1. Rh(MeCp)(chd) adsorbed on Rh(211) precovered with 1.7 (MeCp) per nm², 1.78 nm² cell, chd: 1,3-cyclohexadiene: rev-vdW-DF2 (remark: an adsorbed state may be short-lived; the layer has a lower arrangement that the search missed) shortest bond from adsorbate Rh to surface Rh 2.64 Å, shortest bond from adsorbate C to surface Rh 2.11 Å, longest C-C bond length within the adsorbate 1.54 Å, longest Rh-C bond length within the adsorbate 2.25 Å